First-principles data

Q: What does DFT (PBEsol) give for Ba4SSe3 (space group P4/mmm) (on the lattice of Sr4SSe3)?
A: The lowest ω_opt(Γ) (< 0 if imaginary) is 27.27 cm^-1.

Task: estimate the DFT (PBEsol) result for stannite-type Cu₂ZnGeSe₄ (-3.6% uniaxial strain along [100]).
Answer: lowest ω_opt(Γ) (< 0 if imaginary) 58.07 cm^-1

Task: estimate the DFT (r2SCAN) result for tetragonal Hg1 Nb1 Rh2 (space group I4/mmm, no. 139) (+1% biaxial strain in the (001) plane).
Answer: average volume per atom 16.1 Å³ per atom

Task: estimate the PET-OMAD-S (machine-learned potential) result for orthorhombic Al1 B2 N3 (space group Imm2, no. 44) (-1% uniaxial strain along [010]).
Answer: average volume per atom 7.2 Å³ per atom

Q: What does hybrid DFT (HSE06) give for trigonal Ba2 Ca1 Se3 (space group P3̄m1, no. 164) (on the lattice of Ba2CaTe3)?
A: The calculated band gap Eg is 3.04 eV.

Q: What does hybrid DFT (HSE06) give for rhombohedral Al2 P1 Sb1 (space group R3m, no. 160) (at 4 GPa)?
A: The calculated band gap Eg is 0.74 eV.

Task: estimate the hybrid DFT (HSE06) result for orthorhombic Ca1 Se3 (space group Cmcm, no. 63).
Answer: calculated band gap Eg 0.72 eV

Task: estimate the DFT (PBEsol) result for cubic Ga1 Mg1 Ni1 Ru1 (space group F4̄3m, no. 216).
Answer: lowest ω_opt(Γ) (< 0 if imaginary) 186.4 cm^-1, λ 0.121 and electronic mean free path ℓ at 300 K 20.10 nm

Task: estimate the rVV10 result for cubic Cd1 Se4 Zn3 (space group P4̄3m, no. 215) (remark: doubtful: it includes the strain energy of another functional's geometry).
Answer: formation energy from the elements -0.64 eV atom⁻¹

Q: What does PBEsol on HSE06 bands + SOC give for trigonal Al1 B1 P1 Sb1 (space group P3m1, no. 156) (+1% biaxial strain in the (0001) plane)?
A: The isotropic average of the electron mobility at T = 300 K is 596.4 cm²/(V s), the mean electron mobility in the plane of strain at 300 K is 558.9 cm²/(V s), the electron mobility perpendicular to the strained plane at 300 K is 671.5 cm²/(V s), the p-type carrier mobility at 300 K (orientational average) is 1180 cm²/(V s), the mean μp within the strained plane at T = 300 K is 1546 cm²/(V s) and the hole mobility μh normal to the plane of strain at 300 K is 447.8 cm²/(V s).

Q: What does DFT (PBEsol) give for NiCu3Ag (space group Cm)?
A: The bulk modulus B0 is 166 GPa.

Task: estimate the DFT (r2SCAN) result for orthorhombic Mn7 S3 Te4 (space group Imm2, no. 44) (remark: not the ground state).
Answer: mass density 4.251 g cm⁻³, average nearest-neighbor distance 2.571 Å, length of lattice vector a 4.273 Å, unit cell dimension b 30.60 Å, lattice constant c 5.922 Å and mean distance d_avg of the 4 nearest atoms from the Mn site 2.630 Å

Q: What does DFT (r2SCAN) give for monoclinic Hg1 Pb2 Te4 Zn1 (space group C2/m, no. 12)?
A: The D(E) averaged from about 0.2 eV below to about 0.2 eV above EF is 0.183 states/eV per atom.

Q: What does DFT (PBEsol) give for Zr3VIn2C2 (space group P3m1)?
A: The lowest ω_opt(Γ) (< 0 if imaginary) is 65.52 cm^-1, the phonon-limited basal-plane resistivity at 300 K is 19.64 μΩ-cm, the phonon resistivity ρph parallel to c at T = 300 K is 76.22 μΩ-cm, the λ is 0.181 and the electronic mean free path ℓ at 300 K is 13.22 nm.

Task: estimate the DFT (r2SCAN) result for cubic Hf1 Mn1 Pd1 Rh1 (space group F4̄3m, no. 216).
Answer: formation energy from the elements -0.69 eV atom⁻¹

Task: estimate the PBEsol+DMFT result for rhombohedral Fe1 Na1 O6 Pb2 (space group R3, no. 146).
Answer: largest lasting magnetic moment of any d shell in the paramagnetic regime 2.878 μB and highest instantaneous on-site magnetic moment of the d electrons 3.134 μB